inward diffusion of B at the Rh(110) surface, 1.6 B atoms/nm², from its most stable site on the surface to that up to 2.15 Å deep by RPBE + harmonic transition-state theory on rescaled rev-vdW-DF2 geometries and vibrations (remark: not checked against measurements) → log₁₀(k/s⁻¹) at 200 °C 6.6, log₁₀(k/s⁻¹) at 300 °C 7.7, log₁₀(k/s⁻¹) at 400 °C 8.5